Simulation summary

Na2CdSnS4 (C2) was studied in DFT-PBE, where its formation energy equals -0.8 eV per atom.

Within DFT-r2SCAN, rock-salt TaC is found to have a formation energy of -0.7 eV per atom. When TaC (Fm-3m) is measured, the formation enthalpy is -35 kcal/mol (298 K).

corundum-type V2O3 was studied in DFT-PBEsol, where its longitudinal speed of sound equals 8.85 km/s, its transverse speed of sound equals 4.78 km/s and its Debye temperature equals 747 K. When it is measured, the longitudinal speed of sound is 7.517 km/s (α-Al2O3 type (trigonal), single crystal, 273 K, Hill average, ultrasonic pulse), the transverse speed of sound is 4.058 km/s (α-Al2O3 type (trigonal), single crystal, 273 K, Hill average, ultrasonic pulse) and the Debye temperature is 580 K.

K2ZnSn2Se6 (P4/ncc) was studied in PBE+D3, where its formation energy equals -0.7 eV per atom.